With r²SCAN, we obtain for an In atom (bonded to 5 O; 3.46 Å from the defect) at an O vacancy (charge +2; the missing O was bonded to 3 In and 1 Ga; nearest metals Ga at 2.0 Å, In at 2.3 Å, In at 2.4 Å, In at 2.9 Å and In at 3.5 Å) in amorphous InGaZnO_x (In/Ga/Zn molar ratio 10/1/1) (remark: not checked against measurements; a learned potential made the glass; includes a lasting rearrangement of the glass; without the cell's charged background, about 0.2 eV higher per unit of positive charge; with the core hole its sign may differ) an initial-state In 1s binding energy relative to the average for indium in the defect-free film of -0.21 eV and an initial-state indium 1s core-electron binding energy minus that of the same atom without the defect of -0.14 eV. With binary-encounter-Bethe (BEB) theory on G0W0 levels//ωB97X-D3(BJ), we obtain for gaseous WEtCl5 (name: pentachloro(ethyl)tungsten) (remark: not checked against measurements) a total ionization cross section at an incident electron energy of 12 eV of 0.698 Å², a total ionization cross section at an incident electron energy of 15 eV of 4.16 Å², a total ionization cross section at an incident electron energy of 20 eV of 11.2 Å², a total ionization cross section at an incident electron energy of 30 eV of 20.5 Å², a total ionization cross section at an incident electron energy of 50 eV of 27.4 Å² and a total ionization cross section at an incident electron energy of 70 eV of 28.5 Å². With r²SCAN, we obtain for a Br interstitial defect in CoSi (P2_13) (bromine in its most stable position, adjacent to 3 Co and 3 Si, off-site displacement of host Co, uptake from HBr with H2 evolution) (remark: not checked against measurements; the small cell strains the interstitial, raising its energy) a solution energy without ZPE correction of 11.66 eV and a ZPE-corrected solution energy of 11.67 eV. Calculations on the gas-phase ligand exchange Ni(acac)2 + AlH(CH3)2 → NiH(acac) + Al(acac)(CH3)2 (acac: acetylacetonate) with transition-state theory with Eckart tunneling on ωB97M-V//ωB97X-D3(BJ) (remark: not checked against measurements; in ωB97M-V at 300 °C it's limited by collisions, so only an upper bound; a ground state's spin is unsure; overstated, as the saddle lies below the reactants; a second search found a slower path, over a saddle) yield a log10 of the high-pressure-limit rate constant (cm³ molecule⁻¹ s⁻¹) at 100 °C of -9.5, a log10 of the high-pressure-limit rate constant (cm³ molecule⁻¹ s⁻¹) at 200 °C of -9.4, a log10 of the high-pressure-limit rate constant (cm³ molecule⁻¹ s⁻¹) at 300 °C of -9.4 and a log10 of the high-pressure-limit rate constant (cm³ molecule⁻¹ s⁻¹) at 400 °C of -9.4. Calculations on Co on Si's site in zinc-blende GeSi (F-43m) (ordered model, neutral, 1 unpaired electron) with r²SCAN + T-matrix and Boltzmann transport (remark: this method missed its lab check; leaves out scattering by the defect's spin or reorientation; rough, as its electronic state depends on the k-points; the real, disordered material conducts heat much less well) yield a κ_L at 300 K with 1 × 10¹⁷ defects/cm³ of 125 W/(m K), a κ_L at 300 K with 1 × 10¹⁸ defects/cm³ of 111 W/(m K), a phononic thermal conductivity at 300 K with 1 × 10¹⁹ defects per cubic centimetre of 74.3 W/(m K) and a κ_ph (T = 300 K, N_def = 1 × 10²⁰ cm⁻³) of 30.2 W/(m K). Calculations on SiMe3Cl adsorbed on bare 4H-SiC(11-20) (coverage 0.93 per nm², intact) with r²SCAN+rVV10 (remark: this method missed its lab check; at best metastable, as a reacted form is lower in r2SCAN+rVV10) yield an adsorption energy (negative if bound) of -0.89 eV. Calculations on the band of the C-C stretch of CH3 bonded to C (mixed with the N-C stretch of CH3 bonded to N; the higher in wavenumber of 2 such; 2 modes per cell) at the reacting site before the step N-Hf(NH2)(NEtMe)2* + NH3 → N-Hf(NH2)2(NEtMe)* + HNEtMe (earlier: Hf(NEtMe)4 binds at N-H and loses NEtMe as HNEtMe, then NH3 replaces the grafted group's NEtMe with NH2, releasing HNEtMe) on β-Si3N4(0001) with NH2 and NH coverages of 6.0 and 6.0 nm⁻² (1.5 nm² supercell) with r²SCAN+rVV10 yield an average interatomic distance in the bonds that stretch of 1.522 Å, a Cartesian IFC between the bonded atoms in the bond direction of 18.2 eV/Å² and an assigned motion's contribution to the vibrational band of 35 %. Calculations on monolayer MoS2, after adsorbing 5.7 H per nm² (1.40 nm² cell) with r²SCAN+rVV10 (remark: a rebuilt layer, which a real surface needn't reach; its electronic state is in doubt) yield a valence band edge of the slab, referenced to the vacuum level of -5.04 eV and a lowest empty electronic level of the slab, measured from vacuum of -4.57 eV. With r²SCAN, we obtain for an O atom (bonded to 3 Zn; 3.95 Å from the defect) at interstitial H (charge +1; as a hydroxyl; nearest metals Zn at 2.6 Å, Zn at 2.6 Å, Zn at 2.7 Å, Zn at 3.1 Å and Ga at 3.4 Å) in amorphous gallium zinc oxide with an atomic Ga:Zn ratio of 1:5 (remark: such values missed their lab check; a learned potential made the glass; includes a lasting rearrangement of the glass) a ¹⁷O quadrupole coupling constant (C_Q) of 4.83 MHz and an EFG asymmetry parameter η of 0.37. With r²SCAN ΔSCF, we obtain for an O atom (neighbours Ga at 1.83 Å (which has 4 O), Ga at 1.89 Å (3 O), Zn at 1.98 Å (4 O); 2.81 Å from the defect) at interstitial H (charge -1; as H on metal; nearest metals Ga at 1.6 Å, Zn at 2.9 Å, Zn at 3.1 Å, Ga at 3.2 Å and Zn at 3.4 Å) in amorphous gallium zinc oxide with an atomic Ga:Zn ratio of 1:2 (remark: not checked against measurements; a learned potential made the glass; usually not the lowest form at this charge; without the cell's charged background, about 0.2 eV higher per unit of positive charge) an oxygen 1s core-level binding energy minus its mean value in the film without defects of 0.07 eV. With r²SCAN, we obtain for an ordered alloy with W substituting for 1 of 8 Ti atoms in TiN (Fm-3m) (neutral Ti7WN8 cell of symmetry Fm-3m, in tension along [100], other stresses relaxed) an ε_trans (⊥ load, ⊥ [010]) at ε_axial = +13.6% of -2.0 %, an ε_trans (⊥ load, ⊥ [010]) at ε_axial = +15% of -2.2 % and an ε_trans (⊥ load, ⊥ [010]) at ε_axial = +17.5% of -2.5 %. With HSE06 at r²SCAN's lattice, we obtain for the Si–Cu complex (Si_Hf–Cu_i) in monoclinic HfO2 (P2_1/c) (charge 0, C1 symmetry, local vibrational mode: the 2nd highest of 2, mainly a stretch of O-Si) (remark: its lab check passed, but had no case like this) a harmonic frequency ω of 920 cm^-1. With RPBE on r²SCAN geometries, we obtain for an Ir atom occupying an Al lattice site in AlNi (Pm-3m) (chemical potentials bounded by the elemental phases or spontaneous vacancy formation, competing compounds not considered) (remark: not checked against measurements) a dissolution energy of Ir from bulk Ir (Ni-rich) of 0.10 eV and a dissolution energy of Ir from bulk Ir (Al-rich) of 1.14 eV. Calculations on the reaction O-Mn(C5H5)* + H2 → O-MnH* + CpH (co-reactant's ligand exchange; following O-H* + MnCp2 → O-Mn(C5H5)* + CpH; the grafted Mn is bonded to one O and one OH of the surface) on hydroxylated α-cristobalite SiO2(101) with 4.9 single silanols per nm² (surface cell area 1.63 nm²) with transition-state theory on RPBE//r²SCAN+rVV10 (remark: r2SCAN+rVV10 missed its lab check on barriers; a lower path may exist; a second program differs on some of this step's energies; the reference surface isn't in its lowest form; the reference surface relaxed to a lower form) yield a log10 of the reaction rate per free site in s⁻¹ from the gas at 1 Torr and 100 °C of -11.1, a log10 of the reaction rate per free site in s⁻¹ from the gas at 1 Torr and 200 °C of -8.0, a log10 of the reaction rate per free site in s⁻¹ from the gas at 1 Torr and 300 °C of -6.0 and a log10 of the reaction rate per free site in s⁻¹ from the gas at 1 Torr and 400 °C of -4.6. With HSE06, we obtain for Sb on Al's site in GaAl3P4 (P-43m) (an ordered alloy) a 0–0 transition energy for hole capture starting from charge state +1 of 1.28 eV, a relaxation energy for hole capture in charge state +1 of 0.28 eV, an average phonon energy ⟨ħω⟩ for hole trapping at a defect of charge +1 of 39 meV, a lower-bound Huang-Rhys factor for capture of a hole by the defect with charge +1 of 7.2, a classical activation energy for non-radiative capture of a hole by the defect with charge +1 of 0.88 eV and an emission peak energy for radiative hole capture in charge state +1 of 1.00 eV. With r²SCAN, we obtain for a Ga atom (bonded to 5 O; 3.23 Å from the defect) at an O vacancy (charge +2; the missing O was bonded to 1 In, 1 Ga and 1 Zn; nearest metals Ga at 2.4 Å, Zn at 2.6 Å, In at 2.6 Å, Ga at 2.8 Å and Ga at 2.9 Å) in amorphous InGaZnO_x (In/Ga/Zn molar ratio 1/4/1) (remark: such values missed their lab check; a learned potential made the glass) a C_Q(⁷¹Ga) of 12.5 MHz and an EFG asymmetry parameter η of 0.52. With r²SCAN + T-matrix and Boltzmann transport, we obtain for a N atom occupying a Se lattice site in ZnSe (defect charge -1, carrier-phonon scattering not included) (remark: this method missed its lab check on dopants that give free carriers; the defect's scattering is probably a little low) a κ_L at 300 K with 1 × 10¹⁷ defects/cm³ of 18.2 W/(m K), a κ_L at 300 K with 1 × 10¹⁸ defects/cm³ of 18.1 W/(m K), a phononic thermal conductivity at 300 K with 1 × 10¹⁹ defects per cubic centimetre of 17.6 W/(m K), a κ_ph (T = 300 K, N_def = 1 × 10²⁰ cm⁻³) of 14.6 W/(m K) and a lattice thermal conductivity at 300 K for a defect concentration of 1 × 10²¹ cm⁻³ of 8.16 W/(m K). With LAK on r²SCAN geometries, we obtain for a Zn atom (bonded to 4 O; 3.69 Å from the defect) (the higher in coupling of 2 such) at an O vacancy (charge 0; the missing O was bonded to 1 In and 3 Zn; nearest metals Zn at 1.5 Å, In at 1.9 Å, Zn at 2.3 Å, Zn at 2.5 Å and Zn at 3.7 Å) in amorphous In-Ga-Zn oxide (In:Ga:Zn = 2:1:2) (remark: such values missed their lab check; a learned potential made the glass) a C_Q (e²qQ/h) of ⁶⁷Zn of 12.1 MHz. Calculations on Al(CH3)3Cl* dissociation to Al(CH3)3* + Cl* at the (111) surface of nickel with optB88-vdW//rev-vdW-DF2 (remark: this method puts whole depositions too far uphill; a bond is so stretched that an adsorbate may be little more than its pieces) yield a reaction energy for separately adsorbed reactants and products of -0.13 eV. Calculations on an O atom (bonded to 2 In and 2 Zn; 3.02 Å from the defect) at interstitial H (charge +1; as a hydroxyl; nearest metals Zn at 2.4 Å, Zn at 2.5 Å, In at 2.6 Å, Zn at 2.6 Å and Zn at 3.0 Å) in amorphous In-Zn oxide (In:Zn = 2:1) with HSE06 on r²SCAN geometries (remark: such values missed their lab check; a learned potential made the glass) yield a ¹⁷O quadrupole coupling constant (C_Q) of -2.03 MHz. Calculations on one S atom on isolated single-layer h-BN with a tetravacancy (N + 3 nearest neighbours) whose 6 rim atoms are O-substituted (at the penetration transition state) with r²SCAN+rVV10 (remark: a lower path may be missing) yield a sheet distortion energy ΔE_dist of 0.16 eV and a total magnetic moment μ_tot (spin contribution) of 2 μ_B. Calculations on F on O's site next to interstitial H in alpha-Al2O3 (R-3c) (net spin 1 μB at charge -1 and 0 μB at charge -2, in a metastable form at charge -1) with HISS (remark: one charge is never the lowest (negative U); it has rearranged away from the named sites) yield a mass-weighted structural difference ΔQ = (Σ m_i ΔR_i²)^½ between charge states -1 and -2 of 3.43 amu^½ Å and a maximum atomic displacement between charge states -1 and -2 of 0.47 Å. With HSE06, we obtain for the Cd–Fe complex (Cd_Ga–Fe_Ga) in GaN (charge 0, spin 2, about C1 symmetry, nucleus: Ga with 4 N at 1.93 to 1.96 Å, 3.23 Å from the atom with the most spin) (remark: the isotropic part lacks core polarization) a ⁶⁹Ga principal hyperfine coupling constant (smallest in magnitude) of 20.6 MHz, a gallium-69 hyperfine parameter along the principal axis of second-strongest coupling of 21.1 MHz and a largest-magnitude principal value of the ⁶⁹Ga hyperfine tensor of 26.5 MHz. With PBEsol, we obtain for the band of the symmetric Hf-N stretch of N bonded to two C and Hf (mixed with the rock of CH3 bonded to N; symmetric N-C stretch of CH3 bonded to N; one mode per cell) at the reacting site after the step Ge-H* + Hf(NMe2)4 → Ge-Hf(NMe2)3* + HNMe2 on H/Ge(111) at 1 ML coverage (one H atop each surface Ge) (1.2 nm² supercell) (remark: not checked against measurements; the product may have lower forms) a surface-normal component of the infrared intensity per cell of 1.5 km/mol.